First-principles data

- TiTa$_2$Si$_3$C$_6$ [#156]: DFT-PBEsol C$_{44}$ 45.35 GPa, ν$_H$ 0.322, longitudinal wave velocity of the polycrystalline aggregate 6.926 km/s, aggregate shear-wave velocity V$_S$ 3.546 km/s, θ$_D$ from the mean sound velocity 517.4 K
- C$_2$H$_6$O$_6$ [#14]: DFT (LDA) calculated band-gap energy 3.62 eV
- NiCo$_3$Zr$_2$ [#166], (10$\bar{1}$0)-plane biaxial strain: +1.5%, cell clamped out of plane: EAM (force field) E$_{strain}$ 6.764 meV atom⁻¹, mean biaxial stress (tension positive) 5.034 GPa
- Co$_4$Pt [#87]: DFT-r2SCAN D(E) averaged from about 0.2 eV below to about 0.2 eV above E$_F$ 0.943 states/eV per atom, spin polarization around the Fermi energy -73.19 %, maximum atom-resolved spin moment 1.928 Bohr magnetons
- Al$_2$SrP$_2$ [#194]: TM formation energy from the elements -0.68 eV atom⁻¹
- C$_{18}$H$_{10}$Te$_2$ [#14]: HSE06+D3(BJ) calculated band-gap energy 2.66 eV
- ZnAu$_2$SiSe$_4$ [#31], uniaxially strained by -3% along [001]: DFT-r2SCAN distance from Zn to its farthest first-shell neighbor 2.871 Å
- ZnBa$_3$S$_4$ [#167]: MACE-MPA-0 (machine-learned potential) C$_{44}$ 18.96 GPa, ν$_H$ 0.266, longitudinal wave velocity of the polycrystalline aggregate 3.924 km/s, aggregate shear-wave velocity V$_S$ 2.216 km/s, θ$_D$ from the mean sound velocity 236.4 K
- lithium cobalt oxide [P63/mmc]: DFT-HSE06 calculated minimum direct energy gap 4.196 eV
- BiTlSTe [#160], in the KBiSTe lattice: SevenNet-0 (machine-learned potential) C$_{44}$ 10.58 GPa, ν$_H$ 0.314, longitudinal wave velocity of the polycrystalline aggregate 2.272 km/s, aggregate shear-wave velocity V$_S$ 1.183 km/s, θ$_D$ from the mean sound velocity 123.0 K
- GaAu$_2$Ni$_3$ [#65]: PET-OMat-S (machine-learned potential) volume per atom 13.7 A^3/atom
- AlLiSiGeO$_6$ [#3], (010) plane strained biaxially by +1%: DFT-PBEsol conduction-band effective mass 0.52 mₑ